BaRh2P2 (I4/mmm, No. 139)
functional: DFT (r2SCAN)
thermal pressure coefficient along the a axis at room temperature: 4.5 MPa/K
thermal pressure slope ∂Pth/∂T along b at room temperature: 4.5 MPa/K
∂Pc/∂T at constant strain at room temperature: 2.3 MPa/K

ZnMnGeO4 (Pnma, No. 62)
functional: r2SCAN+U
thermal pressure coefficient along the a axis at room temperature: 3.9 MPa/K
thermal pressure slope ∂Pth/∂T along b at room temperature: 3.6 MPa/K
∂Pc/∂T at constant strain at room temperature: 3.8 MPa/K

BiInO3 (Pna21)
functional: DFT (r2SCAN)
thermal pressure coefficient along the a axis at room temperature: 3.0 MPa/K
thermal pressure slope ∂Pth/∂T along b at room temperature: 3.8 MPa/K
∂Pc/∂T at constant strain at room temperature: 2.4 MPa/K

Cu3Al (Pmmn, No. 59)
functional: DFT (r2SCAN)
thermal pressure coefficient along the a axis at room temperature: 6.4 MPa/K
thermal pressure slope ∂Pth/∂T along b at room temperature: 6.5 MPa/K
∂Pc/∂T at constant strain at room temperature: 6.2 MPa/K